DFT results

LAK on r2SCAN geometries predicts that an In atom (bonded to 6 O; 3.87 Å from the defect) at an O vacancy holding one H (charge +1; as H on metal; the missing O was bonded to 1 Ga and 3 Zn; nearest metals Zn at 1.8 Å, Zn at 1.9 Å, Zn at 2.6 Å, Ga at 3.0 Å and In at 3.4 Å) in a-InGaZnO4 (remark: such values missed their lab check, which had only other elements; a learned potential made the glass; the sign means little, as η is near 1) has a C_Q (e²qQ/h) of ¹¹⁵In of 164 MHz.